{"formula": "a-InGaZnO (In:Ga:Zn = 2:2:1)", "case": "98 O atoms, melt-quench model no. 3, without defects", "xc": "HSE06 on r2SCAN geometries", "remark": "such values missed their lab check; a learned potential made the glass", "absolute oxygen-17 quadrupolar coupling C_Q averaged over all oxygen atoms [MHz]": 4.02, "site-averaged magnitude of the ¹⁷O NMR quadrupolar coupling C_Q (54 sites with 3 metal atoms in the first coordination shell) [MHz]": 5.12, "site-averaged magnitude of the ¹⁷O NMR quadrupolar coupling C_Q (41 sites with 4 metal atoms in the first coordination shell) [MHz]": 2.67, "site-averaged magnitude of the ¹⁷O NMR quadrupolar coupling C_Q (3 sites with 5 metal atoms in the first coordination shell) [MHz]": 2.48}
{"formula": "a-InGaZnO (In:Ga:Zn = 10:1:1)", "case": "105 O atoms, melt-quench model no. 2, without defects", "xc": "HSE06 on r2SCAN geometries", "remark": "such values missed their lab check; a learned potential made the glass", "absolute oxygen-17 quadrupolar coupling C_Q averaged over all oxygen atoms [MHz]": 3.24, "site-averaged magnitude of the ¹⁷O NMR quadrupolar coupling C_Q (36 sites with 3 metal atoms in the first coordination shell) [MHz]": 4.83, "site-averaged magnitude of the ¹⁷O NMR quadrupolar coupling C_Q (69 sites with 4 metal atoms in the first coordination shell) [MHz]": 2.41}
{"formula": "amorphous In-Ga-Zn oxide (In:Ga:Zn = 1:1:2)", "case": "90 O atoms, defect-free, quenched sample 4", "xc": "r2SCAN", "remark": "such values missed their lab check; a learned potential made the glass", "absolute oxygen-17 quadrupolar coupling C_Q averaged over all oxygen atoms [MHz]": 3.53, "site-averaged magnitude of the ¹⁷O NMR quadrupolar coupling C_Q (37 sites with 3 metal atoms in the first coordination shell) [MHz]": 4.53, "site-averaged magnitude of the ¹⁷O NMR quadrupolar coupling C_Q (53 sites with 4 metal atoms in the first coordination shell) [MHz]": 2.83}
{"formula": "amorphous InGaZnO4", "case": "96 O atoms, defect-free, quenched sample 7", "xc": "r2SCAN with semicore states", "remark": "such values missed their lab check; a learned potential made the glass", "absolute oxygen-17 quadrupolar coupling C_Q averaged over all oxygen atoms [MHz]": 3.53, "site-averaged magnitude of the ¹⁷O NMR quadrupolar coupling C_Q (42 sites with 3 metal atoms in the first coordination shell) [MHz]": 4.65, "site-averaged magnitude of the ¹⁷O NMR quadrupolar coupling C_Q (54 sites with 4 metal atoms in the first coordination shell) [MHz]": 2.65}